Within HSE06, a tetragonal Co4Pt3Pd2Ni(110) slab (space group P4/mmm, No. 123) (3.8 Å film) is found to have an electron work function of 4.91 eV.